{"formula": "Rb5Ag42", "sg": "P4/mmm, tetragonal", "xc": "r²SCAN+rVV10", "density ρ [g/cm3]": 7.74, "formation energy with respect to competing phases [meV atom⁻¹]": 29, "E_coh [eV/atom]": 2.89, "density of states at the Fermi energy [per eV per atom]": 0.30}
{"formula": "W24N47Br", "sg": "P1, triclinic", "xc": "r²SCAN", "V/N [Å^3/atom]": 20.2}
{"formula": "MnP-type iridium monosilicide", "xc": "r²SCAN", "G-modulus [GPa]": 95, "Young's modulus (Y) [GPa]": 251}
{"formula": "Sc3ZrN", "sg": "P63/mmc, hexagonal", "xc": "r²SCAN", "density ρ [g/cm3]": 4.17, "formation energy with respect to competing phases [meV atom⁻¹]": 37, "E_coh [eV/atom]": 5.36, "density of states at the Fermi energy [per eV per atom]": 0.70}
{"formula": "Ca6PtGa2", "sg": "P-62m, hexagonal", "xc": "r²SCAN", "G-modulus [GPa]": 13, "Young's modulus (Y) [GPa]": 34}
{"formula": "Cs2PtTe2S", "sg": "P-1, triclinic", "xc": "r²SCAN+rVV10", "bulk elastic modulus [GPa]": 19}
{"formula": "calcium strontium orthosilicate", "sg": "P21/c, monoclinic", "xc": "HSE06", "calculated band-gap energy [eV]": 6.35}
{"formula": "chalcopyrite BeSiSb2 (001)", "xc": "r²SCAN+rVV10", "surface formation energy [J/m²]": 1.08}
{"formula": "Zr3Pd5In", "sg": "P4/nmm", "xc": "r²SCAN", "magnetic moment per atom [μ_B/atom]": 0.00}
{"formula": "MgSnI4", "sg": "P2/m", "xc": "r²SCAN", "magnetic moment per atom [μ_B/atom]": 0.00}
{"formula": "scandium carbodiimide (01-12)", "sg": "R-3c, rhombohedral", "xc": "r²SCAN", "surface formation energy [J/m²]": 0.55}
{"formula": "Tl2Ti2O7", "sg": "Fd-3m, cubic", "xc": "r²SCAN+rVV10", "ΔEf [eV/atom]": -2.16}